Calculated properties

| Formula | Symmetry | Case | Theory | Remark | Result |
|---|---|---|---|---|---|
| Ca2PdH4 | I4/mmm | gap: own, wavelength: 589, thickness: 500 | r2SCAN with independent particles and HSEsol's gap, where absorption reaches 1 per μm | by direct transitions alone, 0.60 eV above the indirect gap | photon energy at which the absorption coefficient reaches 1 μm⁻¹ 1.21 eV |
| Ti4GaC3 MAX phase | - | - | r2SCAN | - | r2SCAN electron-phonon resistivity at 300 K in the lowest-resistivity direction, including any SOC correction 13.97 uOhm cm |
| CaNb2O4 | Pbcm, No. 57 | - | r2SCAN | - | κ_ph,a (300 K, r2SCAN BTE) 34.63 W m⁻¹ K⁻¹; lattice thermal conductivity along the b axis at 300 K (BTE, r2SCAN) 11.46 W m⁻¹ K⁻¹; lattice contribution to the c-axis thermal conductivity at 300 K from Boltzmann transport theory at the r2SCAN level 32.09 W m⁻¹ K⁻¹; Λ_50 at 300 K (phonon BTE, r2SCAN) 68.7 nm; isotopically pure average lattice thermal conductivity at 300 K (r2SCAN, BTE) 26.56 W m⁻¹ K⁻¹; 4ph scattering rate Γ_4ph normalised by the total rate for heat-carrying modes at 300 K (BTE with r2SCAN force constants) 3.1 % |
| GeMoO4 | C2/m, No. 12 | temperature: 300 | Boltzmann equation in the hybrid HSE06 | without scattering by spins | orientationally averaged κ_ph at T = 300 K from the BTE with HSE06 force constants 28.84 W m⁻¹ K⁻¹; phonon thermal conductivity κ_ph in the direction where it is lowest, from the Boltzmann equation with HSE06 at 300 K 24.10 W m⁻¹ K⁻¹; highest-to-lowest directional ratio of lattice thermal conductivity κ_l at 300 K obtained by solving the BTE with HSE06 1.32 |
| Li2VF6 | P42/mnm, No. 136 | - | r2SCAN | - | enthalpy of formation -3.21 eV/atom |
| La3Ge2Cl (131) | C2/m, No. 12 | - | r2SCAN | - | E_surf 0.63 J m-2 |
| Np2NiIr3 | R-3m, No. 166 | - | r2SCAN | - | magnetic moment 1.22 μ_B/atom |
| Hf2Ag2Au | Cmcm | - | Meep, on r2SCAN | - | 365 nm extinction ratio as a wire-grid polarizer 24.0 dB; wire-grid polarizer transmittance at 365 nm 65 % |
| SmRu2Si2 | I4/mmm | - | Meep, on r2SCAN | - | 365 nm extinction ratio as a wire-grid polarizer 21.0 dB; wire-grid polarizer transmittance at 365 nm 66 % |
| InGa2N3 | Cmc21 | - | r2SCAN+rVV10 | - | magnetic moment 0.00 μ_B/atom |
| Zn2NI | Pnma, No. 62 | - | G₀W₀@r2SCAN (with r2SCAN's spin-orbit coupling added) | - | theoretical direct bandgap E_g,dir (G0W0 with SOC) 3.26 eV; theoretical minimum direct gap minus fundamental gap from G0W0 with spin-orbit coupling 0.07 eV |
| tetragonal SrBi2Ta2O9 | - | gap: HSE06, wavelength: 1550, height: 310 | MPB, on r2SCAN with the gap of HSE06 | - | minimum pitch between two waveguides at 1550 nm 1944 nm |
| Al2TeS2 | I41md, No. 109 | - | Slack's formula on r2SCAN's elastic constants | - | lattice thermal conductivity estimated with the Slack equation at 300 K 5.34 W m⁻¹ K⁻¹ |
| Na2Ti3O7 | P21/m, No. 11 | - | r2SCANh | without LO-TO splitting | maximum zone-center phonon frequency (no LO-TO splitting) 930 cm^-1 |
| BaErAl3SiO3N4 (11-20) | P63mc, No. 186 | - | r2SCAN | - | E_surf 1.90 J m-2 |
| FeTi2O5 | Cmcm, No. 63 | - | Boltzmann equation in r2SCAN+U | - | off-diagonal share of the phonon thermal conductivity at 300 K in an r2SCAN+U BTE calculation 8.00 %; mean relative phonon linewidth at 300 K (r2SCAN+U) 3.1 % |